{"formula": "Ca2GeO4", "sg": "Pnma", "xc": "phonons at Γ and the response to a field (r2SCAN)", "static dielectric constant used in AMSET": 7.8, "effective polar phonon frequency in energy units [meV]": 64}
{"formula": "Ag2BeGeSe4", "sg": "I-4", "xc": "phonons at Γ and the response to a field (r2SCAN)", "static dielectric constant used in AMSET": 10.7, "effective polar phonon frequency in energy units [meV]": 22}
{"formula": "M'-type YTaO4", "xc": "phonons at Γ and the response to a field (r2SCAN)", "static dielectric constant used in AMSET": 15.9, "effective polar phonon frequency in energy units [meV]": 70}
{"formula": "orthorhombic SrV2O6", "sg": "Pbcn, No. 60", "xc": "phonons at Γ and the response to a field (r2SCAN)", "static dielectric constant used in AMSET": 21.1, "effective polar phonon frequency in energy units [meV]": 61}